DFT-r2SCAN predicts that a freestanding nanowire (growth direction [100], diameter 0.48 nm) of cubic AlPt in P2₁3 (6 atoms per repeat, as Al3Pt3) has a broken-bond fraction of the ideal bulk-truncated structure (bulk bonds ≤ 3.12 Å) of 56 % and a proportion of under-coordinated atoms in the unrelaxed, as-cut geometry of 100 %.